Calculated properties

Formula, Symmetry, Case, Theory, Remark, Core-level Ga 2p binding-energy shift (relative to the perfect crystal) [eV]
ZnGaInO4, P2/m, "H interstitial defect (H_i), Ga and Zn ordered in rows, charge +1, atom: Ga with 4 O at 1.85 to 1.88 Å, 3.6 Å from the defect", PBEsol ΔSCF on r²SCAN geometries, "such values missed their lab check, which had only other elements", 0.58